DFT results

Na2Ca3BiO6 (space group C2/m, no. 12) by HSE06 → max abs(m) in O atomic spheres 0.15 μ_B, max abs(m) in Bi atomic spheres 0.12 μ_B
CaInF6 (space group Fm-3m) by HSE06 → max abs(m) in F atomic spheres 0.17 μ_B
Sr3BO5 (space group I4/mcm, no. 140) by HSE06 → max abs(m) in O atomic spheres 0.30 μ_B
Fe2OsCl8 (space group P-1, no. 2) by HSE06 → max abs(m) in Fe atomic spheres 3.53 μ_B, max abs(m) in Os atomic spheres 1.21 μ_B
Ba2PtInO6 (space group Fm-3m, no. 225) by HSE06 → max abs(m) in Pt atomic spheres 0.42 μ_B
KCdZnF6 (space group P312, no. 149) by HSE06 → max abs(m) in Zn atomic spheres 0.28 μ_B, max abs(m) in F atomic spheres 0.12 μ_B
NaNi(SO4)2 (space group C2/m, no. 12) by HSE06 → max abs(m) in Ni atomic spheres 2.20 μ_B, max abs(m) in O atomic spheres 0.12 μ_B
Cs2NaCaF6 (space group Fm-3m) by HSE06 → max abs(m) in F atomic spheres 0.17 μ_B
RbCe2S6 (space group Immm, no. 71) by HSE06 → max abs(m) in Ce atomic spheres 0.98 μ_B
Ag2CuMnCl6 (space group R3) by HSE06 → max abs(m) in Mn atomic spheres 4.54 μ_B, max abs(m) in Cu atomic spheres 0.58 μ_B
Nb2Br8Cl (space group P-1, no. 2) by HSE06 → max abs(m) in Nb atomic spheres 0.52 μ_B
NaBr2F8 (space group I422, no. 97) by HSE06 → max abs(m) in Br atomic spheres 0.17 μ_B